First-principles data

When tetragonal K₂GaCl₄F [P4/mmm] is calculated with r²SCAN+rVV10, the electrons per atom (filled shells, Cl 3p) is 5.5, the band centre from the valence band top (filled shells, Cl 3p) is -1.26 eV, the electrons per atom (filled shells, F 2p) is 5.6 and the band centre from the valence band top (filled shells, F 2p) is -3.48 eV. When tetragonal Ti₂AuGa [P4/mmm] is calculated with r2SCAN meta-GGA, the electrons per atom (filled shells, Ga 4p) is 2.5 and the band centre from the Fermi level (filled shells, Ga 4p) is -3.29 eV. When hexagonal Sr₃PtAl₃Ge₂ [P6̄2m] is calculated with r2SCAN meta-GGA, the electrons per atom (filled shells, Ge 4p) is 3.6 and the band centre from the Fermi level (filled shells, Ge 4p) is -1.54 eV. When monoclinic Sc₆Sb₅Te [C2/m] is calculated with r²SCAN+rVV10, the electrons per atom (filled shells, Te 5s) is 1.7, the band centre from the Fermi level (filled shells, Te 5s) is -12.53 eV, the electrons per atom (filled shells, Te 5p) is 4.7 and the band centre from the Fermi level (filled shells, Te 5p) is -4.11 eV. When orthorhombic PrNiC₂ [Amm2] is calculated with r2SCAN meta-GGA, the electrons per atom (filled shells, Pr 5d) is 2.1, the band centre from the Fermi level (filled shells, Pr 5d) is -3.46 eV, the electrons per atom (filled shells, Ni 3d) is 8.7, the band centre from the Fermi level (filled shells, Ni 3d) is -2.59 eV, the electrons per atom (filled shells, C 2p) is 3.2 and the band centre from the Fermi level (filled shells, C 2p) is -5.31 eV. We ran r²SCAN+rVV10 on orthorhombic Bi₅Nb₃O₁₅ [Pnc2] and found that its electrons per atom (filled shells, Bi 6s) is 1.7, its band centre from the valence band top (filled shells, Bi 6s) is -8.30 eV, its electrons per atom (filled shells, Bi 6p) is 1.3, its band centre from the valence band top (filled shells, Bi 6p) is -3.56 eV, its electrons per atom (filled shells, Nb 4d) is 2.5 and its band centre from the valence band top (filled shells, Nb 4d) is -4.41 eV. When triclinic CoV₅O₁₂ [P1] is calculated with r²SCAN+U, the electrons per atom (filled shells, Co 3d) is 7.1, the band centre from the valence band top (filled shells, Co 3d) is -4.42 eV, the electrons per atom (filled shells, V 3d) is 3.0, the band centre from the valence band top (filled shells, V 3d) is -5.06 eV, the electrons per atom (filled shells, O 2p) is 4.8 and the band centre from the valence band top (filled shells, O 2p) is -4.99 eV. We ran r2SCAN meta-GGA on orthorhombic La₃B₄ [Immm] and found that its electrons per atom (filled shells, La 5d) is 2.1, its band centre from the Fermi level (filled shells, La 5d) is -1.89 eV, its electrons per atom (filled shells, La 4f) is 0.1, its band centre from the Fermi level (filled shells, La 4f) is -1.68 eV, its electrons per atom (filled shells, B 2p) is 2.4 and its band centre from the Fermi level (filled shells, B 2p) is -3.54 eV. We ran r2SCAN meta-GGA on tetragonal ordered Hf₀.₅Ti₀.₅Rh [P4/mmm] and found that its electrons per atom (filled shells, Hf 5d) is 2.9, its band centre from the Fermi level (filled shells, Hf 5d) is -2.66 eV, its electrons per atom (filled shells, Ti 3d) is 2.7, its band centre from the Fermi level (filled shells, Ti 3d) is -2.85 eV, its electrons per atom (filled shells, Rh 4d) is 8.3 and its band centre from the Fermi level (filled shells, Rh 4d) is -3.34 eV. We ran r2SCAN meta-GGA on Li4MgPt2Zn [P-4m2] and found that its electrons per atom (filled shells, Pt 5d) is 9.5, its band centre from the Fermi level (filled shells, Pt 5d) is -3.00 eV, its electrons per atom (filled shells, Zn 3d) is 10 and its band centre from the Fermi level (filled shells, Zn 3d) is -7.20 eV. When rhombohedral Ag₆SbBr₁₂ [R3̄] is calculated with r²SCAN+rVV10, the electrons per atom (filled shells, Ag 4d) is 9.8, the band centre from the Fermi level (filled shells, Ag 4d) is -3.04 eV, the electrons per atom (filled shells, Sb 5s) is 1.9, the band centre from the Fermi level (filled shells, Sb 5s) is -8.26 eV, the electrons per atom (filled shells, Sb 5p) is 2.2 and the electrons per atom (filled shells, Br 4p) is 5.4. We ran r2SCAN meta-GGA on orthorhombic bismuth oxysulfide (Bi₂O₂S) [Pnnm] and found that its electrons per atom (filled shells, Bi 6s) is 1.8, its band centre from the valence band top (filled shells, Bi 6s) is -9.10 eV, its electrons per atom (filled shells, Bi 6p) is 1.5, its band centre from the valence band top (filled shells, Bi 6p) is -4.02 eV, its electrons per atom (filled shells, O 2p) is 4.9 and its band centre from the valence band top (filled shells, O 2p) is -3.54 eV.